DFT results

Crystal & Symmetry & Functional & Remark & Formation energy referenced to the F$\bar{4}$3m phases of ScTiFe$_4$ and ScTiRe$_4$ [meV/atom] \\
\hline
orthorhombic Re$_2$Fe$_2$TiSc & Imm2, no. 44 & MACE-MPA-0 (machine-learned potential) & doubtful: the cell and its end members may not have kept one structure & 29.05 \\